First-principles data

Crystal & Symmetry & Case & Functional & Surface formation energy [J m⁻²] \\
\hline
SrLaI₄(001) slab & C2/c & film 12.4 angstroms in thickness & PET-OMat-S (machine-learned potential) & 0.2 \\
Zr2TaC3 & P-3m1 & (10-10) surface, 11.2 Å film & r2SCAN & 3.5 \\